Calculated properties

Formula & Symmetry & Case & Theory & Remark & Result \\
\hline
sodium tetrahydroxoborate & P2₁/c, No. 14 & at 1 GPa & LDA & - & calculated energy gap 4.98 eV \\
TiHfCr₂N₄ & P2/m, No. 10 & +1.2% shear strain between [100] and [010] & GGA-PBEsol & doubtful & density of states N(E) averaged over approximately EF ± 0.2 eV 0.254 states/eV per atom; spin polarization near the Fermi level -62.81 %; highest spin moment of any atom 2.520 μB \\